First-principles data

At the rev-vdW-DF2 level, CH2C(O)O on the (110) surface of molybdenum (remark: this method missed its lab check) shows a formation energy referenced to gas-phase CH4, H2O and H2 of 0.64 eV.
According to RPBE at r2SCAN's lattice, the (As_Si–Cl_i) defect complex in Si-I (charge 0, Cs symmetry, local vibrational mode: the only one, mainly a stretch of Si-Cl) has a harmonic wavenumber for a supercell of 64 lattice sites with single-k-point sampling of 531 1/cm.
At the PBEsol on r2SCAN geometries level, Sc solute atom at an Pt lattice site, coherent TB on (111), in Pt in No. 225 (remark: not checked against measurements) shows a segregation energy at the site closest to the fault plane (negative = bound) of -0.015 eV and an E_seg at the most stable site near the fault, negative for binding of -0.087 eV.
According to HSE06-D3(BJ), the band of the scissor of NH2 bonded to Si (4 modes per cell) at the reacting site after the step N-H* + HfCl4 → N-HfCl3* + HCl on α-cristobalite SiO2(101) with a surface NH2 density of 4.9 nm⁻² (supercell cross-section 1.6 nm²) (remark: such values missed their lab check in r2SCAN+rVV10; one of several forms of this termination; the product may have lower forms) has a mean harmonic wavenumber weighted by IR intensity of 1591 1/cm.
According to r2SCAN+rVV10, a substrate-free HfO2 film with a thickness of 6 cation layers, cut parallel to the (001) plane of the polar Pca21 crystal (polar c axis, 1 O replaced by NH per 26 Å² cell on each surface, faces labeled by the as-cut polarization) (remark: not checked against measurements; the film left that phase as it relaxed, and what it became depends on the search) has a cation interlayer relaxation Δd_1,2 vs. bulk (counted from the P+ surface) of 3.9 %, a cation interlayer relaxation Δd_2,3 vs. bulk (counted from the P+ surface) of 4.6 %, a cation interlayer relaxation Δd_3,4 vs. bulk (counted from the P+ surface) of 4.4 %, a cation interlayer relaxation Δd_4,5 vs. bulk (counted from the P+ surface) of 4.6 % and a cation interlayer relaxation Δd_5,6 vs. bulk (counted from the P+ surface) of 3.9 %.
According to harmonic transition-state theory on optB88-vdW//rev-vdW-DF2, the reaction CH2* + O* → CH* + OH* on Ru(10-11) (remark: the same calculation in rev-vdW-DF2 missed its lab check on barriers) has a log10 of the forward rate coefficient in s⁻¹ per surface site at 200 °C, for unit coverages of the reactants of 3.0, a log10 of the forward rate coefficient in s⁻¹ per surface site at 300 °C, for unit coverages of the reactants of 4.8, a log10 of the forward rate coefficient in s⁻¹ per surface site at 400 °C, for unit coverages of the reactants of 6.0 and a log10 of the reverse rate constant in s⁻¹ at 300 °C, per site at unit coverages of 2.2.
At the r2SCAN+rVV10 level, tetrakis(ethylmethylamido)hafnium adsorbed on a full inhibitor layer of butylphosphonic acid (bound by BuPO3H2 → PC4H10O3* + ½ H2; 5.4 per nm²) on bare Cu(111) (1.48 nm² cell) (remark: not checked against measurements) shows a molecular adsorption energy, E(surface + molecule) − E(surface) − E(molecule) of -0.59 eV.
According to LDA, monoclinic (P21/c) HfO2 with La on 3.12% of the cation sites and Nb on 3.12% of the cation sites (stress-free, one quasi-random Hf30LaNbO64 cell) (remark: not checked against measurements) has an orientationally averaged ε∞ of 5.06.